DFT results

1. layered perovskite K2La2Ti3O10: r²SCAN elastic tensor component C11 260 GPa, elastic tensor component C12 69.9 GPa, elastic tensor component C13 69.1 GPa, elastic tensor component C33 148 GPa, elastic tensor component C44 38.6 GPa, elastic tensor component C66 97.7 GPa
2. Rb2O2H2SeCl4 (space group Cmc21): r²SCAN shifted to the HSE06 gap static refractive index n(0) 1.86, high-frequency dielectric constant 3.46, refractive index n (λ = 589 nm) 1.94, birefringence in the long-wavelength limit 0.267, birefringence value (Δn) at λ = 589 nm 0.336, reciprocal dispersive power 14
3. RbTl2Rh3F12 (space group R-3m): r²SCAN with spin–orbit coupling spin splitting ΔEVB 0.00 meV, VB spin-splitting coefficient α 0.00 eV Å, CB spin splitting 0.00 meV, conduction band spin splitting parameter αc 0.00 eV Å
4. BaLa2Ir (space group R-3m, No. 166): r²SCAN La quadrupolar coupling magnitude 18.9 MHz, max. NQR freq. (La) 4.05 MHz
5. LuPdGa2 (space group Cmcm, No. 63): r²SCAN (remark: metallic, and in good metals electrons carry most of the heat) K/G 1.99, longitudinal sound velocity 4.37 km/s, transverse wave speed cT 2.40 km/s, Debye velocity 2.68 km/s, T_Debye 306 K, minimum lattice thermal conductivity κ_min 0.75 W m⁻¹ K⁻¹
6. Y2AsSe (space group R-3m, No. 166): r²SCAN unscreened Drude plasma energy 4.83 eV, minimum unscreened plasma energy over polarizations 4.52 eV, ħω of the lowest plasmon 1.70 eV, width of the transparent region above the plasmon frequency 0.40 eV, opaque-surface solar absorptance α_sol 53 %, luminous transmittance of a 10 nm thick film 77 %
7. Ba2(O2)F6 (space group P-1, No. 2): r²SCAN O quadrupolar coupling magnitude 8.45 MHz, max. NQR freq. (O) 2.41 MHz
8. GdMo4C4 (space group I4/m, No. 87): r²SCAN ⟨V_Bader⟩(Gd) 14.8 Å³, ⟨V_Bader⟩(Mo) 13.7 Å³, ⟨V_Bader⟩(C) 11.2 Å³
9. La3MnGaS7 (space group P6_3, No. 173): r²SCAN valence-band separation Ev1 − Ev2 within the VBM spin channel 0.00 eV
10. Ta6W5Ge (space group Immm, No. 71): r²SCAN Ta 5d partial density of states at the Fermi level per eV per Ta atom 0.41, W 5d partial density of states at the Fermi level per eV per W atom 0.48, Ge 4s partial density of states at the Fermi level per eV per Ge atom 0.041, Ge 4p partial density of states at the Fermi level per eV per Ge atom 0.27
11. Fr2SnAt2Cl2 (space group I4/mmm, No. 139): r²SCAN+rVV10 shifted to the HSE06 gap calculated absorption edge offset above Eg 0.00 eV, photon energy at which the direct absorption coefficient reaches 10 μm⁻¹ 3.07 eV, direct absorption coefficient at 589 nm 3.4 per μm, maximum theoretical PV efficiency for a 0.5-micrometer-thick absorber (direct absorption only) 21.4 %
12. K2B2Se3O10 (space group Pnma, No. 62): r²SCAN average partial charge on potassium by Bader partitioning 0.89 e, average partial charge on boron by Bader partitioning 2.44 e, average partial charge on selenium by Bader partitioning 2.06 e, average partial charge on oxygen by Bader partitioning -1.28 e